Computed values

r²SCAN+rVV10//rev-vdW-DF2 gives the reaction Co(iPr-dad)2* → Co(iPr-dad)* + iPr-dad* on Al/Co-terminated CoAl(110) (iPr-dad: 1,4-diisopropyl-1,4-diazabutadiene) (remark: this method puts whole depositions too far uphill; the energy of spin polarization is rev-vdW-DF2's; may be off by tenths of an eV, from the treatment of spin; the slab's lower magnetic state isn't used) a ΔE of reaction with adsorbates at infinite separation of -2.52 eV.